With TM, we obtain for NbW3S4Se4 in P-6m2 a N(E) within ~0.4 eV of EF of 0.235 states/eV per atom.
With PBEsol, we obtain for Pb_{Al} in La3Al2O7 in I4/mmm (on 1 of 8 sublattice sites) a N(E) within ~0.4 eV of EF of 0.132 states/eV per atom.
Calculations on Mn10FeCoNi8 in I4/m with PBEsol yield a N(E) within ~0.4 eV of EF of 0.850 states/eV per atom, a spin polarisation near the Fermi level of -7.15 %, a largest local spin magnetic moment μ_spin of 3.443 μB and a ΔE_mix vs. P4/m Mn5FeNi4 and P4/m Mn5CoNi4 of 1.213 meV/atom.
With r2SCAN, we obtain for V5Co8 in R-3m (remark: doubtful) a N(E) within ~0.4 eV of EF of 0.949 states/eV per atom, a spin polarisation near the Fermi level of -27.26 %, a GH of 90.34 GPa, a modulus of elasticity (Hill average) of 229.9 GPa, an elastic constant C11 of 327.2 GPa and an elastic constant C12 of 125.0 GPa.